{"formula": "a-HfO2/a-InGa3Zn2O8 interface with a nearby oxygen vacancy", "case": "at a depth of 4.4 Å in amorphous HfO2 from interface 1, 3-fold coordinated by Hf", "xc": "TASK", "remark": "one site in one model; shallow levels aren't counted; the defect moves or rebonds away from this site; a lower structure may be missing", "stable defect charge from VBM to CBM of amorphous InGa3Zn2O8 [e]": 2}